{"formula": "Re cluster with 6 atoms on a free-standing MoS₂ single layer containing V_S at one in 16 top S sites", "case": "lowest form found, unreacted with the surface", "xc": "rev-vdW-DF2", "remark": "the same calculation in r2SCAN+rVV10 missed its lab check", "E_f/atom, referenced to the bulk metal [eV]": 2.45, "energy released per atom on forming the adsorbed cluster from free gas-phase atoms (positive if exothermic) [eV]": 5.63}